{"formula": "Fe7Ga", "sg": "I4/mmm", "xc": "r2SCAN", "reflectance (450 nm) [%]": 50, "reflectance (550 nm) [%]": 51, "reflectance (633 nm) [%]": 53, "reflectance (650 nm) [%]": 54}
{"formula": "armstrongite (CaZrSi6O15·2H2O)", "xc": "r2SCAN", "hole mass (at 12° from [10−1]) [m_e]": 5.4, "hole mass (at 21° from [101]) [m_e]": 5.9}